Simulation summary

Hf₃Fe [Pm-3n, No. 223] by r2SCAN (remark: not the ground state) -> magnetization M 0.24 μB per atom
V₂Sn₃SSe₉ [P3m1, No. 156] by PBEsol+DMFT -> calculated energy band gap 0.00 eV
RuCo₄Al₅ [P4/mmm, No. 123] by r2SCAN+SOC -> calculated energy band gap 0.00 eV
SrCd₂InGe [I4mm, No. 107] by BEEF-vdW -> atomic volume 27.3 A^3/atom
Ru₂Hf₂C₃ [C2/m, No. 12] by r2SCAN -> formation energy from the elements -0.49 eV atom⁻¹
Sn5Se4Te [I4/mmm] by PET-OMat-S (machine-learned potential) -> atomic volume 28.9 A^3/atom
ordered Ba₂.₅Sr₀.₅Ti₂O₇ [Amm2, No. 38], at 4.5 GPa by r2SCAN -> longest Ba bond length in the first coordination shell 2.836 Å, volume change -3.031 %
CdSc4Ir2 [R-3m] by MACE-MPA-0 (machine-learned potential) -> Hill shear modulus 30.17 GPa, Young's modulus E in the Hill approximation 82.28 GPa, elastic tensor component C11 142.5 GPa, elastic tensor component C12 93.01 GPa, elastic tensor component C13 76.18 GPa, elastic tensor component C33 132.7 GPa
Ta4Ru3 [P6/mmm] by PBEsol -> DOS within ~0.2 eV of EF 1.426 states/eV per atom
TaIr₃ [R-3m, No. 166] by PBEsol -> polycrystalline transverse sound velocity 3.160 km/s, Debye characteristic temperature from elastic data 426.9 K
InGaCdO4 [R3m], on the lattice of InGaZnO4 by LDA -> calculated Eg^dir 1.042 eV
Fe₃As [Pm-3n, No. 223] by LDA -> magnetization M 1.69 μB per atom